We ran PBE on tetragonal SiTa in I-4m2, tetragonal and found that its density of states within about 0.2 eV of the Fermi level is 0.523 states/eV per atom and its mean Fermi velocity is 6.290 10⁵ m/s.
We ran vdW-DF on NaCuB2Te4 in I422 (at 4 GPa) and found that its density of states within about 0.2 eV of the Fermi level is 0.101 states/eV per atom.
When hexagonal MoTaS4 in P-6m2, hexagonal (ε_biax = -2% in the (0001) plane) is calculated with optB88-vdW, the density of states within about 0.2 eV of the Fermi level is 0.391 states/eV per atom.
When monoclinic Ni4GeSi3 in Pm, monoclinic (ε_biax = -3% in the (001) plane) is calculated with PW91, the density of states within about 0.2 eV of the Fermi level is 0.308 states/eV per atom.
We ran revTPSS on MnCdSeTe in P3m1 and found that its density of states within about 0.2 eV of the Fermi level is 0.167 states/eV per atom, its mean Fermi velocity is 3.005 10⁵ m/s, its spin polarisation near the Fermi level is 11.08 % and its largest spin moment on one atom is 4.251 μB.
We ran PBEsol on Na2MnCoAs2 in P-4m2 (+1.6% biaxial strain in the (110) plane) (remark: doubtful) and found that its density of states within about 0.2 eV of the Fermi level is 0.655 states/eV per atom, its spin polarisation near the Fermi level is 3.37 %, its largest spin moment on one atom is 2.451 μB, its energy relative to the unstrained cell is 2.640 meV/atom and its mean in-plane stress, positive in tension is 1.498 GPa.
We ran r2SCAN+rVV10 on HfMo2Se6 in P-3m1 and found that its density of states within about 0.2 eV of the Fermi level is 0.337 states/eV per atom.
We ran PBE on CaCuOSe in Cmcm (on the lattice of CaCuOS) and found that its density of states within about 0.2 eV of the Fermi level is 0.522 states/eV per atom.
When orthorhombic TaSiCSn in Pmm2, orthorhombic is calculated with PBE (remark: doubtful), the density of states within about 0.2 eV of the Fermi level is 0.630 states/eV per atom and the mean Fermi velocity is 3.096 10⁵ m/s.
We ran PBE+SOC on MgGePBi in R3m (remark: doubtful) and found that its density of states within about 0.2 eV of the Fermi level is 0.377 states/eV per atom.
When cubic SnAuZnLi in F-43m, cubic (pressure: 3 GPa) is calculated with LDA, the density of states within about 0.2 eV of the Fermi level is 0.211 states/eV per atom and the mean Fermi velocity is 11.04 10⁵ m/s.
We ran r2SCAN on tetragonal GaBiPbTe4 in I-4m2, tetragonal (remark: doubtful) and found that its density of states within about 0.2 eV of the Fermi level is 0.277 states/eV per atom.
When trigonal MoHf2N3 in P-3m1, trigonal (ε_biax = -1.2% in the (0001) plane) is calculated with LAK, the density of states within about 0.2 eV of the Fermi level is 0.441 states/eV per atom.
When SbFeNi2O6 in R3 (-2% biaxial strain in the (0001) plane) is calculated with PBE (remark: doubtful), the density of states within about 0.2 eV of the Fermi level is 0.257 states/eV per atom, the spin polarisation near the Fermi level is -98.85 % and the energy relative to the unstrained cell is 8.603 meV/atom.
We ran PBEsol on monoclinic Ga8ScCa in C2/m, monoclinic (+2.25% [001]/[010] shear strain) (remark: doubtful) and found that its density of states within about 0.2 eV of the Fermi level is 0.412 states/eV per atom.
We ran PBEsol on a sheet of ZrSeTe (-1% uniaxial strain in its plane, at right angles to a shortest lattice vector) and found that its density of states within about 0.2 eV of the Fermi level is 0.288 states/eV per atom, its energy relative to the unstrained cell is 0.698 meV/atom and its uniaxial stress, positive in tension is -0.373 N/m.
When Pt2PdGe2 in Amm2 (at 2.5 GPa) is calculated with PBE, the density of states within about 0.2 eV of the Fermi level is 0.395 states/eV per atom.
We ran PBE on monoclinic Ni3Pt3Fe2 in C2/m, monoclinic (ε_biax = +2% in the (001) plane) and found that its density of states within about 0.2 eV of the Fermi level is 1.087 states/eV per atom, its spin polarisation near the Fermi level is -56.70 %, its largest spin moment on one atom is 2.841 μB, its energy relative to the unstrained cell is 11.27 meV/atom and its mean in-plane stress, positive in tension is 6.670 GPa.
When monoclinic Al2In2NAs3 in Pm, monoclinic (uniaxial ε_[100] = +2.4%, ε⊥ = 0) is calculated with LDA, the density of states within about 0.2 eV of the Fermi level is 0.086 states/eV per atom, the energy relative to the unstrained cell is 3.593 meV/atom and the uniaxial stress, positive in tension is 2.400 GPa.
We ran rSCAN on monoclinic NiPdCo2Ge4 in Pm, monoclinic and found that its density of states within about 0.2 eV of the Fermi level is 0.283 states/eV per atom.
We ran r2SCAN on hexagonal NiMnP in P-62m, hexagonal (ε_biax = +1.6% in the (0001) plane) and found that its density of states within about 0.2 eV of the Fermi level is 0.596 states/eV per atom, its spin polarisation near the Fermi level is -25.98 % and its largest spin moment on one atom is 3.199 μB.
We ran PBE on Hf2ZrNb2N5 in R-3m (-1% biaxial strain in the (0001) plane) and found that its density of states within about 0.2 eV of the Fermi level is 0.353 states/eV per atom and its mean in-plane stress, positive in tension is -4.785 GPa.
We ran PBEsol on trigonal Hg3SSe2 in P-3m1, trigonal (remark: doubtful) and found that its density of states within about 0.2 eV of the Fermi level is 0.462 states/eV per atom.
When tetragonal RuTaBa2O6 in P4/mmm, tetragonal (uniaxial strain ε = -3% along [100]) is calculated with rev-vdW-DF2, the density of states within about 0.2 eV of the Fermi level is 0.399 states/eV per atom and the largest spin moment on one atom is 0.001 μB.
We ran LAK on Ta2N in P63/mmc (on the lattice of Re2N) and found that its density of states within about 0.2 eV of the Fermi level is 0.387 states/eV per atom.
We ran WC on L21 InCu2La (uniaxial ε_[111] = -4.5%, ε⊥ = 0) and found that its density of states within about 0.2 eV of the Fermi level is 0.355 states/eV per atom, its mean Fermi velocity is 5.218 10⁵ m/s, its energy relative to the unstrained cell is 21.07 meV/atom and its uniaxial stress, positive in tension is -8.360 GPa.
We ran PBEsol on tetragonal ZrHfC2 in P4/mmm, tetragonal and found that its density of states within about 0.2 eV of the Fermi level is 0.143 states/eV per atom.
When Ag3Al in Fm-3m is calculated with WC, the density of states within about 0.2 eV of the Fermi level is 0.265 states/eV per atom and the mean Fermi velocity is 13.39 10⁵ m/s.
When tetragonal Pt2PdCoGe2Si2 in I4mm, tetragonal (ε_biax = +1% in the (001) plane) is calculated with LAK, the density of states within about 0.2 eV of the Fermi level is 0.190 states/eV per atom.
When cubic PtTiMo6 in Pm-3, cubic is calculated with PBE (remark: doubtful), the density of states within about 0.2 eV of the Fermi level is 0.485 states/eV per atom.
We ran PBE on CSi3 in R3m (+1.2% biaxial strain in the (0001) plane) and found that its density of states within about 0.2 eV of the Fermi level is 0.175 states/eV per atom, its mean Fermi velocity is 5.865 10⁵ m/s and its mean in-plane stress, positive in tension is 1.737 GPa.
When rhombohedral GaAuSeTe in R3m, rhombohedral (ε_biax = -0.5% in the (0001) plane) is calculated with PBEsol, the density of states within about 0.2 eV of the Fermi level is 0.190 states/eV per atom, the mean Fermi velocity is 4.219 10⁵ m/s, the energy relative to the unstrained cell is 0.588 meV/atom and the mean in-plane stress, positive in tension is -0.662 GPa.